According to GGA-PBEsol, the point defect Ni_Mo (q = 0) (6-fold site) in Mo₉NiSi₆ (C2, No. 5) (vs. pure elements, 32 atoms/cell) has a formation energy of -0.84 eV.

At the mBEEF level, a neutral Ir-on-Al antisite (13-fold site) in Ir2CoAl4 (R-3m) (28-atom cell, from the pure elements) (remark: doubtful: it includes the strain energy of another functional's geometry) shows a formation energy of 2.56 eV.

At the PET-OMat-S (machine-learned potential) level, the point defect Vac_Si (q = 0) (8-fold site) in Co₃Si₂ (P6̄m2, No. 187) (in the cobalt-rich limit, using a cell of 30 atoms) shows a formation energy of 2.59 eV.

At the GGA-PBEsol level, a neutral O interstitial in HfMoPt4Si6 (Pm) (24-atom cell, from the pure elements) shows a formation energy of -1.49 eV.